Computed values

At the DFT-r2SCAN level, a Zn atom (bonded to 4 O; 3.48 Å from the defect) at an O vacancy (charge +2; the missing O was bonded to 1 Ga and 2 Zn; nearest metals Zn at 2.3 Å, Zn at 3.0 Å, Ga at 3.4 Å, Zn at 3.5 Å and Ga at 3.6 Å) in amorphous InGaZnO4 (remark: not checked against measurements; a learned potential made the glass; includes a lasting rearrangement of the glass; without the cell's charged background, about 0.2 eV higher per unit of positive charge; with the core hole its sign may differ) shows an initial-state contribution to the Zn 1s binding energy shift from the average over Zn atoms in the defect-free film of -0.24 eV and a ΔE_B(Zn 1s, initial state) with respect to the same site in the defect-free cell of -0.51 eV.
According to DFT-r2SCAN, a Zn atom (bonded to 4 O; 2.49 Å from the defect) at an O vacancy holding one H (charge +1; as H on metal; the missing O was bonded to 1 In and 3 Zn; nearest metals Zn at 1.7 Å, In at 2.1 Å, Zn at 2.2 Å, Zn at 2.5 Å and Zn at 3.1 Å) in amorphous indium-zinc oxide (1:3 In:Zn) (remark: not checked against measurements; a learned potential made the glass; without the cell's charged background, about 0.2 eV higher per unit of positive charge; with the core hole its sign may differ) has an initial-state contribution to the Zn 1s binding energy shift from the average over Zn atoms in the defect-free film of -0.12 eV and a ΔE_B(Zn 1s, initial state) with respect to the same site in the defect-free cell of 0.20 eV.